We ran r2SCAN on tetragonal Ti2Zn3 in P4/m and found that its calculated band gap is 0.00 eV.
When monoclinic CdZn2O3 in Cc is calculated with r2SCAN, the shear modulus is 30 GPa and the Young's modulus is 84 GPa.
In experiments on CaNiBN (P4/nmm), the density is 4.309 g/cm³ (tetragonal, from X-ray cell). We ran PBEsol on tetragonal CaNiBN in P4/nmm and found that its density is 4.48 g/cm³, its energy above competing phases is -83 meV/atom and its states at Fermi level is 0.13 per eV per atom.
When Ba2GaN in Pnma is calculated with r2SCAN, the bulk modulus is 33 GPa.
When the Sn_Bi defect in monoclinic Bi2(SeO3)2(SeO4) in C2/c is calculated with the study of a defect (r²SCAN, against HSE06's band edges), the defect's formation energy in mid-gap, under the growth that favours it is 2.21 eV.
We ran r²SCAN+rVV10 on monoclinic CH3ON5 in Cc and found that its calculated band gap is 3.44 eV.
We ran r2SCAN on monoclinic LaLu31O32(O2)16 in Cm and found that its volume is 12.2 Å³/atom.
When monoclinic magnesium iodate(100) surface in P21 is calculated with r2SCAN, the surface energy is 0.53 J/m2.
When orthorhombic Ba3HgIn in Cmcm is calculated with r²SCAN+rVV10, the density is 5.75 g/cm³, the energy above competing phases is 18 meV/atom, the cohesive energy is 2.50 eV/atom and the states at Fermi level is 0.64 per eV per atom.
When tetragonal CaZn15Be16Se32 in I-4 is calculated with B3LYP, the net magnetic moment is 0.00 μB/atom.
We ran r²SCAN+rVV10 on Sr2Pd2Sn in Fdd2 and found that its formation energy is -0.78 eV/atom.
When triclinic AuHf12Sn3O32 in P1 is calculated with r2SCAN, the bulk modulus is 187 GPa.
We ran HSE06+D3 on tetragonal MgHg4Te5 in I-4m2 and found that its calculated band gap is 0.60 eV.
We ran r²SCAN+rVV10 on Ag3BiTe4 in P-1 and found that its volume is 27.3 Å³/atom.
When the He_i defect in orthorhombic TaNb2B4 in Immm is calculated with PBEsol, the binding energy of one added He atom is -5.49 eV, the volume that one added He atom takes up is 4.8 Å³ and the change of the cell's net moment with one He atom added is 0.00 μB.
We ran r2SCAN on the H_i defect in monoclinic Sc5TiN6 in C2/m and found that its binding energy of one added H atom is -1.61 eV, its volume that one added H atom takes up is 4.0 Å³ and its change of the cell's net moment with one H atom added is 0.00 μB.
When rhombohedral SrHfP2(10-14) surface in R-3m (slab: large) is calculated with RPBE, the adsorption energy of H by RPBE is 0.24 eV.
When interstitial Na in Mg2InSbN4 in Pmn21 is calculated with r2SCAN (remark: may include the filling of a band), the binding energy of one added Na atom is -2.03 eV and the voltage for one added Na atom is -2.03 V.
When AlAsO3 in R-3 is calculated with r²SCAN+D4, the formation energy is -2.33 eV/atom.
When hexagonal Er2Rh12Ge7 in P-6 is calculated with r2SCAN, the density is 10.62 g/cm³, the energy above competing phases is -3 meV/atom and the states at Fermi level is 0.33 per eV per atom.
We ran an optimally tuned hybrid (PBE-based, with a spin-orbit correction) on orthorhombic La3BiO6 in Cmcm and found that its calculated excess of the least direct gap over the band gap, by the optimally tuned hybrid is 0.00 eV.
When monoclinic Mo2NiP(001) surface in C2/m (no spin) is calculated with r2SCAN, the surface energy is 2.32 J/m2.
We ran HSE06 on rhombohedral Ba3SrHfO6 in R-3c and found that its net magnetic moment is 0.00 μB/atom.
We ran LDA on Zr2GaC in P63/mmc and found that its bulk modulus is 145 GPa.